First-principles data

Within the study of doping limits (r²SCAN+rVV10, against HSE06's band edges), beta-copper tetraiodomercurate is found to have a n-type doping limit below the conduction-band bottom of 0.97 eV. A (001) slab of Ba₃SnO (#74) was studied in r²SCAN+rVV10, where its surface energy equals 0.65 J/m². Within GGA-PBEsol, a 0.65-µm-thick Al₃InP₄ layer doped at 1 × 10¹⁵ cm⁻³ is found to have an energy above the binaries of 8.6 meV per atom. Ca₂NdNi₄ (#166) (face: (0 0 1)) was studied in a learned potential, on slabs that it relaxed and DFT didn't, where its mean surface energy of the equilibrium shape, from slabs that a learned potential relaxed and DFT didn't equals 0.77 J/m², its share of the equilibrium shape on its main form of face, from slabs that a learned potential relaxed and DFT didn't equals 52 %, its flatness of the equilibrium shape, from slabs that a learned potential relaxed and DFT didn't equals 2.67, its elongation of the equilibrium shape, from slabs that a learned potential relaxed and DFT didn't equals 1, its sphericity of the equilibrium shape, from slabs that a learned potential relaxed and DFT didn't equals 0.80 and its share of the equilibrium shape on {001}, from slabs that a learned potential relaxed and DFT didn't equals 52 %. MoS2: monolayer MoS2 with 2 O and 1 H added, and 1 Mo removed, structure 965eb0 was studied in PBEsol, where its energy from the start equals -4.37 eV. Within the study of adsorption in HSE06 (starting from r²SCAN's structures), a (100) slab of thulium monosilicate (#14) is found to have an adsorption energy of OH by HSE06 of 2.08 eV. MgPt₈Ag (#6) was studied in GGA-PBE, where its density equals 17.84 g/cm³, its energy above competing phases equals 46 meV/atom, its cohesive energy equals 5.06 eV/atom and its states at Fermi level equals 1.07 per eV per atom. Within r²SCAN+rVV10, K₃TlI₄ (#221) is found to have a volume of 42.7 Å³ per atom. face-centered cubic elemental lead was studied in GGA-PBE, where its density equals 10.74 g/cm³, its energy above competing phases equals -2 meV/atom, its cohesive energy equals 2.95 eV/atom and its states at Fermi level equals 0.54 per eV per atom. When Pb (Fm-3m) is measured, the density is 11400 kg/m³ (annealed) and the cohesive energy is 2.04 eV per atom (fcc). the OV⁰ defect with two cap-site Ge atoms in cubic SiC strained by (−0.5%, −0.5%, −1.5%) was studied in r²SCAN with broken-symmetry determinants, where its zero-spin state above the triplet equals 0.17 eV. Within r²SCAN, the (101) surface of LaNiSn (Pnma) (no spin) is found to have a work function of 2.55 eV. Within learned potential, on a structure that it relaxed and DFT didn't, a (001) slab of HoOsIrP₂ (#129) is found to have an adsorption energy of N by a learned potential, on a structure that it relaxed and DFT didn't of 0.63 eV, an adsorption energy of O by a learned potential, on a structure that it relaxed and DFT didn't of 0.86 eV and an adsorption energy of N less that of O by a learned potential, on a structure that it relaxed and DFT didn't of -0.22 eV. Within r²SCAN, against HSE06's band edges, interstitial H in dirhodium trioxide (#167) is found to have a defect's donor level, below the conduction-band bottom of 0.33 eV and a defect's deepest level, from the nearer band edge of 0.33 eV. Within r²SCAN, a (10-11) slab of hcp hafnium metal (#194) is found to have a work function of 3.94 eV. Measurements on Hf (P63/mmc) find a work function of 3.65 eV (value at 0 K, vacuum thermionic emission). α-germanium(II) sulfide was studied in r²SCAN+D4, where its barrier to sliding equals 7.49 meV/Å². Within r²SCAN, Cu2Re3Se6 (C2/c) is found to have an energy of formation of -0.34 eV per atom. Na4BaO3 (R-3) (compare: mixture) was studied in PBEsol against the same mixture, where its energy in PBEsol above the mixture of its competing phases equals 50 meV per atom. Na₅Lu₆AuS₁₂ (#5) was studied in HSE06, where its energy of formation equals -1.89 eV per atom. TbNi₂As₂ (#129) was studied in r²SCAN (remark: 4f moments left out), where its net moment equals 0.00 μB per atom. Within r²SCAN, Si: silicon with 1 O and 3 H added, in charge state −1, structure e99217 is found to have an energy from the start of -1.98 eV. FeSb (Cmcm) was studied in r²SCAN, where its net moment equals 0.00 μB per atom. Within r²SCAN, NpPo₂ (#129) is found to have an energy of formation of -0.97 eV per atom. Within GGA-PBE, deuterium dissolved in a dilute Rh–Ir alloy (1000 ppm Ir) at 150 °C is found to have a migration barrier of 0.457 eV and a trap's binding energy of -0.0123 eV. scandium orthoaluminate (#161) was studied in r²SCAN, where its computed least direct gap equals 5.38 eV. Within GGA-PBE, the Σ = 5 (210) CSL boundary in Cu with Ag and O segregants is found to have a work of separation of 1.70 J/m², a segregation energy of -0.891 eV per solute and a segregation energy of the least bound solute of -0.553 eV. Within HSE06+D3, GaNbN₂ (#160) is found to have a computed band gap of 0.77 eV. Within r²SCAN, LiIr₂Zn (#164) is found to have an energy of formation of -0.19 eV per atom. vacancy-ordered double perovskite cesium hexabromostannate(IV) (#225) was studied in r²SCAN, averaged at 300 K, where its mean hole mass equals 1.73 mₑ. Within HSE06 defect energies in mass action, 4H-SiC with aluminum doping of 10^19.55 cm⁻³ for a growth temperature of 1900 °C and an anion share of 1 is found to have a log10 of the holes per cm³ of 18.36, a log10 of the compensating charge per cm³ of 15.68 and a supersaturation of -0.314 eV. Within r²SCAN+rVV10, YSnI (#166) is found to have a volume of 32.6 Å³ per atom. A (001) slab of Cs₂Ru₃Ir₃P₅ (#119) (differently terminated) was studied in r²SCAN+rVV10, where its surface energy equals 0.82 J/m². Within r²SCAN, Bi₂Si₃O₉ (#176) is found to have a volume of 13.8 Å³ per atom.